Simulation summary

At the GGA-PBEsol level, a (010)-oriented ScSbTe₃ surface (space group Pnma) (8.4 Å film) shows a surface energy per unit area of 0.43 J m⁻².
According to HSE, a (110)-oriented Ti₃Nb₂Ru₅ surface (space group P2/m) (11.2 Å film) (remark: doubtful: it includes the strain energy of another functional's geometry) has a surface energy per unit area of 2.81 J m⁻².
At the TPSS level, a (112̄0)-oriented Li₂SrSe₂ surface (space group P3̄m1) (12.9 Å film) (remark: doubtful: it includes the strain energy of another functional's geometry) shows a surface energy per unit area of 0.54 J m⁻².
According to LAK, a (100)-oriented Li₂CN₂ surface (space group I4/mmm) (7.3 Å film) (remark: doubtful: it includes the strain energy of another functional's geometry) has a surface energy per unit area of 0.47 J m⁻².
According to r²SCAN, the (010) surface of Sr2GeO4 (space group Fddd) (13.0 Å film) has a surface energy per unit area of 1.07 J m⁻².
At the r²SCAN level, the (010) surface of BiTeS (space group C2/m) (6.4 Å film) (remark: doubtful: it includes the strain energy of another functional's geometry) shows a surface energy per unit area of 0.43 J m⁻².
At the GGA-PBEsol level, the (11-20) surface of GaAl3BAs5 (space group R3m) (3.9 Å film) shows a surface energy per unit area of 0.54 J m⁻².
At the PET-OMat-S+D3(BJ) (machine-learned potential) level, a (100)-oriented MgTe surface (space group P4₂/mnm) (11.6 Å film) shows a surface energy per unit area of 0.29 J m⁻².
According to GGA-PBEsol, the (100) surface of V8Cr (space group I4/mmm) (8.8 Å film) has a surface energy per unit area of 2.76 J m⁻².
According to GGA-PBEsol, a (101)-oriented Hf₄CoP surface (space group P4/mcc) (6.1 Å film) has a surface energy per unit area of 2.08 J m⁻².
According to GGA-PBEsol, a (100)-oriented BaMgAu₂Zn surface (space group I4̄m2) (6.5 Å film) has a surface energy per unit area of 0.80 J m⁻².
At the HSE level, a (010)-oriented Ba₂Au₂Sn surface (space group Immm) (9.6 Å film) (remark: doubtful: it includes the strain energy of another functional's geometry) shows a surface energy per unit area of 0.45 J m⁻².
At the r2SCAN+D3(BJ)-ATM level, a (101)-oriented Au₂In surface (space group I4/mcm) (13.6 Å film) shows a surface energy per unit area of 0.95 J m⁻².
At the HSEsol+SOC level, a (010)-oriented AgSbS₂ surface (space group Pnma) (9.6 Å film) (remark: doubtful: it includes the strain energy of another functional's geometry) shows a surface energy per unit area of 0.24 J m⁻².
According to HSEsol, a (101)-oriented V₃Cr₂Ru surface (space group P4/mmm) (5.5 Å film) (remark: doubtful: it includes the strain energy of another functional's geometry) has a surface energy per unit area of 3.77 J m⁻².
At the MS-PBEl level, a (100)-oriented ordered Mg₀.₅Cd₀.₅S surface (space group Pna2₁) (3.5 Å film) (remark: doubtful: it includes the strain energy of another functional's geometry) shows a surface energy per unit area of 0.31 J m⁻².